DFT results

| formula | system | functional | remark | quadrupole coupling C_Q of ⁷¹Ga [MHz] |
|---|---|---|---|---|
| amorphous In-Ga-Zn oxide (In:Ga:Zn = 2:1:2) | Ga atom (bonded to 4 O at 1.79 to 1.91 Å), defect-free, quenched sample 3 | LAK on r2SCAN geometries | such values missed their lab check; a learned potential made the glass | -25.3 |